Computed values

surface reaction SiH2I2_ad → SiH2I_ad + I_ad on Si-terminated NiSi2(111) in the presence of 8.7 coadsorbed Cl per nm², lateral cell area: 1.15 nm²
functional: harmonic transition-state theory on r²SCAN+rVV10//rev-vdW-DF2
remark: the same calculation in rev-vdW-DF2 missed its lab check on clean surfaces' barriers; the surface itself rearranges; the barrier may be too high, as the path starts above the reactants' lowest state; the layer rearranges into a higher form than its reference, and a lower one may exist
200 °C forward rate constant, log10(k/s⁻¹): -17.0
300 °C forward rate constant, log10(k/s⁻¹): -12.0
400 °C forward rate constant, log10(k/s⁻¹): -8.5

low-density a-InGaZnO4 (ρ = 4.75 g/cm³), In atom (with a share of the trapped electrons; neighbours O at 2.14, 2.22 and 2.27 Å; nearest metal Ga at 3.00 Å; 1.71 Å from the defect) at an O vacancy holding one H (charge -1; as H on metal; the missing O was bonded to 2 In, 1 Ga and 1 Zn; nearest metals In at 1.7 Å, Ga at 2.0 Å, In at 2.4 Å, Zn at 2.7 Å and Zn at 3.4 Å)
functional: HSE06 on r²SCAN geometries
remark: such values missed their lab check, which had only other elements; a learned potential made the glass; it may ionize in a larger cell; metals trap two of the electrons, and in HSE06 such forms are almost never as stable as charge +1; the sign means little, as η is near 1
¹¹⁵In nuclear quadrupole coupling constant (C_Q): 327 MHz
η (EFG): 0.94

Ge(001)-(2×1) with its surface layer replaced by Si, otherwise H-covered, reaction Cl* + H* → HCl(g) (recombinative desorption) at the two atoms of one dimer (Si-Cl and Si-H), lateral cell area of 2.56 nm²
functional: rev-vdW-DF2//r²SCAN+rVV10
remark: r2SCAN+rVV10 missed its lab check on barriers; no saddle was found
activation barrier: 2.70 eV

amorphous indium gallium oxide with an atomic In:Ga ratio of 1:1, O atom (bonded to 3 In and 1 Ga; 3.79 Å from the defect) at interstitial H (charge +1; as a hydroxyl; nearest metals In at 2.5 Å, In at 2.6 Å, In at 2.7 Å, Ga at 2.8 Å and Ga at 2.8 Å)
functional: LAK on r²SCAN geometries
remark: such values missed their lab check; a learned potential made the glass; includes a lasting rearrangement of the glass; the sign means little, as η is near 1
¹⁷O QCC (C_Q): -2.01 MHz

aqueous cleavage of the Si-H bond of Si-H on the dimer of a nine-atom cage cut from Si(100) and capped with H (a cluster model of silicon) by water (helped by NH3), extra explicit waters: 3, etchant: 1 M, mechanism: associative, path: alternative to the lowest found
functional: ωB97M-V/C-PCM//B3LYP-D4
remark: this method missed its lab check
largest free energy barrier at 25 °C measured from the reactants or any preceding minimum: 118.7 kJ/mol

amorphous phase of In-Ga-Zn-O with 3:2:1 cation stoichiometry, O atom (bonded to 2 In, 1 Ga and 1 Zn; 3.57 Å from the defect) at interstitial H (charge +1; as a hydroxyl; nearest metals Ga at 2.4 Å, Zn at 2.7 Å, In at 2.7 Å, Ga at 2.8 Å and In at 3.2 Å)
functional: r2SCAN meta-GGA
remark: such values missed their lab check; a learned potential made the glass
¹⁷O QCC (C_Q): -2.69 MHz
η (EFG): 0.14

Fe(110) with an adatom, reaction Fe* + Hhfac(g) → Fe(hfac)(g) + 0.5 H2(g) at the added Fe atom (originally bonded to 4 Fe), 1.44 nm² cell
functional: rev-vdW-DF2//r²SCAN+rVV10
remark: not checked against measurements; another spin state is close in energy
net reaction energy per atom removed: 2.02 eV

gaseous Cr(CO)4(NCMe), name: (acetonitrile)tetracarbonylchromium
functional: binary-encounter-Bethe (BEB) theory on G0W0 levels//ωB97X-D3(BJ)
remark: not checked against measurements
total ionization cross section at an incident electron energy of 50 eV: 21.7 Å²
total ionization cross section at an incident electron energy of 70 eV: 23.8 Å²
total ionization cross section at an incident electron energy of 100 eV: 24.0 Å²
total ionization cross section at an incident electron energy of 200 eV: 20.3 Å²
total ionization cross section at an incident electron energy of 500 eV: 12.6 Å²
total ionization cross section at an incident electron energy of 1000 eV: 7.81 Å²

amorphous In-Zn oxide (In:Zn = 1:3), In atom (bonded to 4 O; to 5 O without the defect; 2.11 Å from the defect) at an O vacancy with one H 3.0 Å away (charge -1; as H on metal; the missing O was bonded to 1 In and 3 Zn; the metals nearest to the vacant site are Zn at 1.4 Å, Zn at 1.5 Å, In at 2.1 Å, Zn at 2.5 Å and Zn at 3.2 Å)
functional: LAK on r²SCAN geometries
remark: such values missed their lab check, which had only other elements; a learned potential made the glass; it may ionize in a larger cell; metals trap two of the electrons, and in HSE06 such forms are almost never as stable as charge +1
¹¹⁵In nuclear quadrupole coupling constant (C_Q): -164 MHz

gallium(III) phosphide (#216), Ni substituting for Ga at the Ga-core 60° perfect dislocation, Burgers vector 1/2⟨110⟩, line along ⟨110⟩, glide plane (111), core structure: glide set, with a 5/7 ring and a single period, one defect per 15.4 Å of line
functional: r2SCAN meta-GGA
shortest interatomic distance from Ni in the bulk crystal (charge state -1): 2.27 Å
Löwdin partial charge of Ni in the bulk for the -1 charge state: 0.83 e
local magnetic moment of Ni in the bulk host, charge state -1 (Hirshfeld partitioning): 1.23 μB

amorphous phase of In-Ga-Zn-O with 2:1:1 cation stoichiometry, O atom (bonded to 1 Ga and 2 Zn; 3.71 Å from the defect) at an O vacancy (charge +2; the missing O was bonded to 3 In and 1 Ga; nearest metals In at 2.2 Å, In at 2.3 Å, Ga at 2.4 Å, In at 2.5 Å and In at 3.3 Å)
functional: LAK on r²SCAN geometries
remark: such values missed their lab check; a learned potential made the glass
¹⁷O QCC (C_Q): 5.17 MHz

interstitial oxygen near the interface between amorphous Al2O3 and the underlying amorphous In3GaZn2O8, In3GaZn2O8 (amorphous), 2.8 Å in from interface 1, first coordination shell 1 In + 1 O + 1 Zn at defect charge +2 vs. 1 Al + 2 In + 1 Zn at -2
functional: HISS
remark: one site in one model; shallow levels aren't counted; its depth differs with its charge
thermodynamically stable charge state with EF at the valence band maximum of amorphous In3GaZn2O8: 2 e
stable charge q with the Fermi energy at the amorphous In3GaZn2O8 conduction-band edge: -2 e

reaction 3 AlH3(N(CH3)3)(g) + IrF6(g) → Ir(s) + 3 AlHF2(g) + 3 N(CH3)3(g) + 3 H2(g)
functional: CCSD(T) with measured sublimation enthalpies
ΔrH(298 K): -14.52 eV

amorphous Ga2O3, O atom (neighbours Ga at 1.85 Å (which has 4 O), Ga at 1.87 Å (4 O), Ga at 1.95 Å (5 O); 3.12 Å from the defect) at an O vacancy (charge 0; the missing O was bonded to 3 Ga; nearest metals Ga at 1.6 Å, Ga at 1.7 Å, Ga at 1.8 Å, Ga at 3.2 Å and Ga at 3.4 Å)
functional: LAK with a full core hole on r²SCAN geometries
remark: such values missed their lab check; a learned potential made the glass
change in oxygen K-edge X-ray absorption onset energy from that of the same atom without the defect: -0.05 eV
defect-induced shift of the same atom's O K-edge absorption centroid: -0.06 eV

interstitial O near the monoclinic HfO2(001)/amorphous SiO2 interface, depth 5.5 Å in amorphous SiO2 measured from interface 1, 1 O bonds in the +2 charge state, 2 Si bonds in the -2 charge state, EF at VBM(m-HfO2), chemical potential from isolated O2
functional: HISS
remark: one site in one model; the defect moves or rebonds away from this site; not checked against measurements
defect formation energy in charge state 0: 1.13 eV

zinc-blende GaAs (F-43m), Ta on Ga's site, charge +1, spin 1/2, about D2d symmetry, nucleus: As with 4 Ga at 2.44 to 2.46 Å, 6.2 Å from the atom with the most spin, mean of 8 alike
functional: HSE06 hybrid DFT
arsenic-75 quadrupolar coupling constant CQ: 9.04 MHz
quadrupole asymmetry parameter: 0.16
spin density integrated over the atom's Voronoi cell: 0.002 electrons

monolayer of In2Se2Te adopting the α-In2Se3 structure, layer sequence Se–In–Te–In–Se from top to bottom, in a form with sixfold metals and the middle anion centred (AbCaB), on its own relaxed lattice
functional: DFT (PBEsol)
remark: not checked against measurements; rough, as the gap is nearly or fully closed; the gap closes away from the polar form, so it's sensitive to the k-mesh
energy relative to the polar phase: -85.65 meV per 5-atom cell

amorphous In-Zn oxide (In:Zn = 1:2), In atom (bonded to 5 O; 3.07 Å from the defect) at an O vacancy holding one H (charge +1; as H on metal; the missing O was bonded to 1 In and 3 Zn; nearest metals Zn at 1.7 Å, Zn at 2.0 Å, Zn at 2.3 Å, In at 2.8 Å and In at 3.1 Å)
functional: LAK on r²SCAN geometries
remark: such values missed their lab check, which had only other elements; a learned potential made the glass; includes a lasting rearrangement of the glass; the sign means little, as η is near 1
¹¹⁵In nuclear quadrupole coupling constant (C_Q): 141 MHz

reaction Al(CH3CH(CH2)CH3)2(CH3O)* → Al(CH3CH(CH2)CH3)(CH3O)* + CH3CH(CH2)CH3* on Al-terminated D023-ZrAl3(110)
functional: RPBE//rev-vdW-DF2
remark: no saddle, as the path falls straight to the products; the top lies below the separated reactants or products
E_max(proposed path) − E(adsorbed reactant): -0.01 eV
E_max(proposed path) − E(gas-phase reactant): -0.65 eV

baddeleyite-type hafnia, Al replacing Hf paired with W replacing Hf (Al_Hf–W_Hf), charge +1, atom: W with 7 O at 1.88 to 2.28 Å, part of the defect
functional: r2SCAN meta-GGA
ground-state partial charge on tungsten from Bader analysis: 3.04 e

indium(III) arsenide (#216), sheared along [11-2] on the (111) plane with hydrostatic pressure held at 8 GPa, remaining stresses relaxed, stress and strain referenced to the hydrostatically compressed crystal
functional: r2SCAN meta-GGA
strain enthalpy ΔH at shear strain γ = 21%: 50.7 meV per atom
strain enthalpy ΔH at shear strain γ = 24.5%: 64.4 meV per atom
strain enthalpy ΔH at shear strain γ = 26.2%: 71.4 meV per atom
strain enthalpy ΔH at shear strain γ = 28%: 78.3 meV per atom
strain enthalpy ΔH at shear strain γ = 31.5%: 92.1 meV per atom

sapphire (aluminum oxide), Sc replacing Al (Sc_Al), spin state with total moment 1 μB for defect charge +1 and 0 μB for defect charge 0
functional: DD-r²SCAN
remark: from an extrapolated curve; such values missed their lab check
Franck–Condon relaxation energy in charge state +1 after a vertical transition from charge state 0: 1.58 eV
SHR in charge state +1, from the geometry of charge state 0: 26

polar Pca2₁ phase of ZrO2 with 6.25 cat.% Sr and compensating vacancies on 3.12% of O sites, on a (001) polar-phase template at +2% epitaxial strain, in its own energetically favored orientation, one Zr30Sr2O62 quasirandom configuration
functional: r²SCAN+rVV10
effective coordination of Sr atoms: 6.2
mean bond length at Sr sites: 2.467 Å
effective coordination of Zr atoms: 6.4
mean bond length at Zr sites: 2.144 Å
effective coordination of O atoms: 3.2
mean bond length at O sites: 2.147 Å

nitrogen vacancy near the Si3N4/GaN(1-100) interface, 3.5 Å from interface 2 on the amorphous Si3N4 side, site bound to 3 Si, Fermi energy at the GaN valence band edge, chemical potential from molecular N2
functional: HSE06 hybrid DFT
remark: one site in one model; not checked against measurements
defect formation energy in charge state +1: 1.25 eV
defect formation energy in charge state 0: 4.82 eV

Ru(0001), with a quarter layer of O in hcp hollows (2×2), band of the antisymmetric N-C stretch of CH3 bonded to N (the higher in wavenumber of 2 such; 2 modes per cell) at the reacting site after the step Ti(NMe2)4 → Ti(NMe2)3* + NMe2*, 1.0 nm² cell
functional: DFT (PBEsol)
remark: such values missed their lab check in r2SCAN+rVV10; the product may have lower forms
harmonic vibrational frequency (intensity-weighted average): 1167 cm⁻¹

ScAl (Pm-3m), S trapped at a vacancy of Sc, S next to 7 Sc and 3 Al, one Al atom moved from its own site to a site of Sc, including the vacancy's formation, S taken from S2 gas, removed Sc referred to the pure element
functional: r²SCAN+rVV10 on rescaled r²SCAN geometries
remark: not checked against measurements
dissolution energy neglecting zero-point vibrations: -0.48 eV
energy of solution corrected for zero-point vibrations using r2SCAN frequencies: -0.46 eV

layered hexagonal phase of AlN containing calcium at 8.33% and tin at 8.33% of the cation sites, constrained to stay flat, fully relaxed, single Al40Ca4Sn4N48 SQS
functional: r²SCAN+rVV10
remark: not checked against measurements
energy above the wurtzite phase: 241.7 meV per formula unit

amorphous SiO2 with 4.1 OH per nm², surface O atom (bonded to Si, and to Ru of the adsorbate; 1.1 Å below the adsorbate-free surface's top heavy atom; one of 2 alike) beside the adsorbed product of the step O-H* + O-Ru(EtCp)* → (O)2Ru* + EtCpH (earlier: Ru(EtCp)(dmpd) binds at O-H and loses dmpd as Hdmpd; dmpd = 2,4-dimethylpentadienyl), coverage 0.69 per nm²
functional: r²SCAN on r²SCAN+rVV10 geometries
remark: one small patch, and a learned potential made the glass; the surface is metastable, as it has a lower form; the product may have lower forms
Bader effective charge of oxygen in the ground state: -1.36 e
Bader charge of O with the core hole (hole charge included): -0.80 e
local spin moment ms(O) in the ground state: 0.14 μB
O local magnetic moment (spin part, with core hole): 0.04 μB

an As dangling bond (backed by one As, one Ga and one In) near the interface of Al2O3 on As-terminated In0.5Ga0.5As(001), 1.3 Å into the In0.5Ga0.5As from interface 1, the upper As-terminated (001) face of In0.5Ga0.5As against Al2O3, total charge -1, reaction: As-H → bare As + H in a nearby bond
functional: HISS
remark: one path at one site in one model; the bonds that change differ from those named; an end point may not be fully relaxed; may include a change elsewhere in the stack; more than one step, with one saddle converged; not checked against measurements
energy of the transition state relative to the neutral passivated site alone and an electron at the conduction edge of In0.5Ga0.5As: 1.23 eV

the reaction SiCl3CH3* → CH3* + SiCl3* on Ni/Si-terminated NiSi(010) (axes b < a < c)
functional: RPBE//rev-vdW-DF2
remark: a lower path, on which other bonds change too, may exist; only an estimate, as no saddle converged
transition-state energy relative to the gas-phase reactant: 2.42 eV

reaction [TiO(H2O)5]²⁺ + C6H6O3 ⇌ [Ti(C6H5O3)(OH)(H2O)3]²⁺ + 2 H2O in aqueous solution, ligand, in any protonation state: maltolate
functional: ωB97M-V/C-PCM//B3LYP-D4 with no outer waters
remark: not checked against measurements, and ωB97M-V/SMD's mean absolute error on binding constants is 9.3 log units
log K at 25 °C: 5.4

CH3C(CH2)NH2 on the mixed cobalt/silicon-terminated CoSi2 (110) surface
functional: RPBE//rev-vdW-DF2
remark: the same calculation in rev-vdW-DF2 missed its lab check
adsorption energy, with more negative values meaning stronger binding: -0.66 eV
formation energy relative to CH4(g), NH3(g) and H2(g): 2.99 eV